Within DFT-r2SCAN, Pd5TlGe (palladium thallium germanide) (P4/mmm) is found to have a density of 11.67 g/cm³, an energy above competing phases of -8 meV/atom, a cohesive energy of 4.15 eV/atom and a states at Fermi level of 0.34 per eV per atom. Within r²SCAN+rVV10, Cs3AsTe3 (C2/c) is found to have a density of 4.62 g/cm³, an energy above competing phases of 8 meV/atom and a cohesive energy of 2.79 eV/atom. Within vdW-DF3-opt2, NbTeS4 (Cmc2_1) is found to have a density of 4.21 g/cm³, an energy above competing phases of 89 meV/atom and a states at Fermi level of 0.25 per eV per atom. Ti3ZnN (titanium zinc nitride) (Pm-3m) was studied in DFT-PBEsol, where its density equals 5.54 g/cm³, its energy above competing phases equals 10 meV/atom and its states at Fermi level equals 0.69 per eV per atom. Sr3LaO4 (strontium lanthanum oxide) (Pm-3m) was studied in DFT-PBEsol, where its density equals 5.83 g/cm³, its energy above competing phases equals 44 meV/atom and its states at Fermi level equals 0.21 per eV per atom. SrMn2O3 (strontium manganese oxide) (Immm) was studied in r²SCAN+U, where its density equals 5.18 g/cm³. TiTa3C4 (titanium tantalum carbide) (Pm-3m) was studied in DFT-r2SCAN, where its density equals 12.17 g/cm³, its energy above competing phases equals 1 meV/atom, its cohesive energy equals 8.19 eV/atom and its states at Fermi level equals 0.286 per eV per atom. Within DFT-r2SCAN, BaS3 (barium sulfide) (P-42_1m) is found to have a density of 3.85 g/cm³, an energy above competing phases of -28 meV/atom and a cohesive energy of 4.01 eV/atom. When it is measured, the density is 3.94 g/cm³. Within DFT-r2SCAN, TlMgGa4O8 (thallium magnesium gallium oxide) (F-43m) is found to have a density of 6.63 g/cm³, an energy above competing phases of 127 meV/atom, a cohesive energy of 4.63 eV/atom and a states at Fermi level of 0.14 per eV per atom. Within r²SCAN+rVV10, SrSe3 (strontium selenide) (Aea2) is found to have a density of 4.76 g/cm³, an energy above competing phases of 53 meV/atom and a cohesive energy of 3.65 eV/atom. Within r²SCAN+rVV10, HgZnAsBr (Pna2_1) is found to have a density of 5.98 g/cm³ and a cohesive energy of 2.12 eV/atom. Within DFT-r2SCAN, Be12BC5 (P4/mmm) is found to have a density of 2.39 g/cm³, an energy above competing phases of 32 meV/atom, a cohesive energy of 5.21 eV/atom and a states at Fermi level of 0.05 per eV per atom. Within DFT-r2SCAN, La2MgGeO6 (R-3) is found to have a density of 6.66 g/cm³, an energy above competing phases of -22 meV/atom and a cohesive energy of 6.17 eV/atom. Mg2HfB6 (magnesium hafnium boride) (P6/mmm) was studied in DFT-r2SCAN, where its density equals 5.58 g/cm³, its energy above competing phases equals 18 meV/atom, its cohesive energy equals 5.68 eV/atom and its states at Fermi level equals 0.15 per eV per atom. MoO3 (Ama2) was studied in r²SCAN+rVV10, where its density equals 4.83 g/cm³, its energy above competing phases equals 30 meV/atom and its cohesive energy equals 5.70 eV/atom. In experiments on MoO3 (orthorhombic, Pnma), the density is 4.69 g/cm³ and the cohesive energy is 2136 kJ/mol (atomization energy at 0 K). Be3Ge2O7 (P2_1) was studied in DFT-r2SCAN, where its density equals 4.05 g/cm³, its energy above competing phases equals 95 meV/atom and its cohesive energy equals 5.57 eV/atom. PbGe2Te4 (R-3m) was studied in rev-vdW-DF2, where its density equals 6.98 g/cm³, its energy above competing phases equals 75 meV/atom and its states at Fermi level equals 0.68 per eV per atom. Within DFT-r2SCAN, MoTc2C2 (molybdenum technetium carbide) (P6_3/mmc) is found to have a density of 9.51 g/cm³, an energy above competing phases of 286 meV/atom, a cohesive energy of 6.50 eV/atom and a states at Fermi level of 0.69 per eV per atom. Within DFT-r2SCAN, ZnBeSi2N4 (I-4) is found to have a density of 4.17 g/cm³, an energy above competing phases of 51 meV/atom and a cohesive energy of 5.34 eV/atom. CaBi2O6 (calcium bismuth oxide) (P4_2/mnm) was studied in DFT-r2SCAN, where its density equals 7.24 g/cm³, its energy above competing phases equals 55 meV/atom and its cohesive energy equals 4.08 eV/atom. Within rev-vdW-DF2, Cs2KSbF6 (I4/m) is found to have a density of 4.19 g/cm³ and an energy above competing phases of 24 meV/atom. NaBaN (sodium barium nitride) (P2_13) was studied in DFT-r2SCAN, where its density equals 4.43 g/cm³, its energy above competing phases equals 201 meV/atom and its cohesive energy equals 2.87 eV/atom. WOI4 (I4/m) was studied in DFT-r2SCAN, where its density equals 5.96 g/cm³, its energy above competing phases equals 1 meV/atom and its cohesive energy equals 3.28 eV/atom. Li3MgHf8Zr4N16 (C2/m) was studied in DFT-r2SCAN, where its density equals 9.52 g/cm³, its energy above competing phases equals 27 meV/atom, its cohesive energy equals 6.70 eV/atom and its states at Fermi level equals 0.13 per eV per atom. half-Heusler HfIrBi was studied in r²SCAN+rVV10, where its density equals 14.74 g/cm³, its energy above competing phases equals 7 meV/atom, its cohesive energy equals 6.30 eV/atom and its states at Fermi level equals 0.00 per eV per atom. Within DFT-r2SCAN, BaLa2Se2F4 (I4/mmm) is found to have a density of 5.91 g/cm³, an energy above competing phases of 64 meV/atom and a cohesive energy of 5.64 eV/atom. Within r²SCAN+U, Cu5O6 (P2/m) is found to have a density of 4.00 g/cm³ and an energy above competing phases of 192 meV/atom. Al32O47 (aluminum oxide) (P2) was studied in DFT-r2SCAN, where its density equals 3.95 g/cm³, its energy above competing phases equals 25 meV/atom and its cohesive energy equals 6.40 eV/atom. Within DFT-r2SCAN, Zr3C2O2 (R-3m) is found to have a density of 6.32 g/cm³, an energy above competing phases of 123 meV/atom, a cohesive energy of 7.48 eV/atom and a states at Fermi level of 0.05 per eV per atom. Within r²SCAN+rVV10, Ga2Te5 (Pnnm) is found to have a density of 5.60 g/cm³, an energy above competing phases of 9 meV/atom and a cohesive energy of 2.93 eV/atom. Experiment gives Ga2Te5 (tetragonal, I4/m) a density of 5.85 g/cm³. RhVO4 (rhodium vanadium oxide) (P2_1) (without spin polarization) was studied in r²SCAN+U, where its density equals 6.04 g/cm³. Within r²SCAN+U+rVV10, MgNiO3 (magnesium nickel oxide) (R-3) is found to have a density of 4.72 g/cm³ and an energy above competing phases of 78 meV/atom.